Calculated properties

Q: What does RPBE ΔSCF on r²SCAN+rVV10 geometries give for a surface Ru atom (bonded to H and 9 Ru; level with the adsorbate-free surface's top heavy atom) beside intact adsorbed W(NtBu)2(NMe2)2 on clean Ru(0001) (surface coverage 0.63 nm⁻²) (remark: its lab check passed, but had no case like this; partly dissociated, with a bond stretched by over 18%; at best metastable, as a reacted form is lower)?
A: The BE(Ru 3d5/2) relative to the Fermi edge with single-line experimental calibration is 279.64 eV and the Ru 3d5/2 relative binding energy (substrate line set to zero) is -0.35 eV.